DFT results

monoclinic zirconium(IV) oxide, N at the O position complexed with Sc at the Zr position (NO–ScZr), charge -1, spin 1/2, on the O site with 4 Zr at a mean 2.21 Å, about C1 symmetry, nucleus: Sc with 6 O at 2.03 to 2.26 Å and 1 N at 2.56 Å, part of the defect, 2.56 Å from the atom with the most spin; r2SCAN on HSE06 geometries (remark: not checked against measurements; this charge is never the stable one); ⁴⁵Sc quadrupolar coupling constant CQ -13.1 MHz